Calculated properties

Y8C3Se4S [#166] by DFT (r2SCAN) (remark: metallic, and in good metals electrons carry most of the heat) -> Pugh ratio (K/G) 1.42, speed of longitudinal sound waves 5.92 km/s, shear sound velocity 3.56 km/s, average sound velocity 3.94 km/s, ΘD 427 K, minimal lattice thermal conductivity (k_min) 0.96 W/m-K
Zr3CuN [#63] by DFT (r2SCAN) (remark: metallic, and in good metals electrons carry most of the heat) -> Pugh ratio (K/G) 2.04, speed of longitudinal sound waves 5.99 km/s, shear sound velocity 3.26 km/s, average sound velocity 3.64 km/s, ΘD 425 K, minimal lattice thermal conductivity (k_min) 1.1 W/m-K
Mg2Ag3Zn2 [#12] by DFT (r2SCAN) (remark: metallic, and in good metals electrons carry most of the heat) -> Pugh ratio (K/G) 3.10, speed of longitudinal sound waves 4.01 km/s, shear sound velocity 1.90 km/s, average sound velocity 2.14 km/s, ΘD 249 K, minimal lattice thermal conductivity (k_min) 0.67 W/m-K
TbMnSi [#129] by DFT (r2SCAN) (remark: metallic, and in good metals electrons carry most of the heat) -> Pugh ratio (K/G) 1.34, speed of longitudinal sound waves 4.98 km/s, shear sound velocity 3.05 km/s, average sound velocity 3.36 km/s, ΘD 373 K, minimal lattice thermal conductivity (k_min) 0.85 W/m-K
ZnScAlO4 [Imma] by DFT (r2SCAN) -> Pugh ratio (K/G) 1.99, speed of longitudinal sound waves 8.20 km/s, shear sound velocity 4.50 km/s, average sound velocity 5.01 km/s, ΘD 679 K, minimal lattice thermal conductivity (k_min) 2.0 W/m-K
BiMgGa2O6 [#15] by DFT (r2SCAN) -> Pugh ratio (K/G) 2.28, speed of longitudinal sound waves 5.56 km/s, shear sound velocity 2.93 km/s, average sound velocity 3.27 km/s, ΘD 420 K, minimal lattice thermal conductivity (k_min) 1.2 W/m-K
Sr3Au2Zn2Sb4 [#164] by r2SCAN+rVV10 (remark: metallic, and in good metals electrons carry most of the heat) -> Pugh ratio (K/G) 1.97, speed of longitudinal sound waves 3.59 km/s, shear sound velocity 1.98 km/s, average sound velocity 2.20 km/s, ΘD 217 K, minimal lattice thermal conductivity (k_min) 0.46 W/m-K
AgCrF4 [#14] by r2SCAN+U -> Pugh ratio (K/G) 2.25, speed of longitudinal sound waves 4.39 km/s, shear sound velocity 2.32 km/s, average sound velocity 2.59 km/s, ΘD 329 K, minimal lattice thermal conductivity (k_min) 0.91 W/m-K